Simulation summary

crystal & symmetry & method & remark & largest atomic moment [μB] & magnetisation [T] & size of the spin polarisation at Fermi level [%] & lead of parallel spins over the best other order [meV per magnetic atom] \\
\hline
Rh5As2 & No. 129 & r2SCAN+rVV10 & the magnetic order is undecided & 0.81 & 0.00 & 0.00 & -1 \\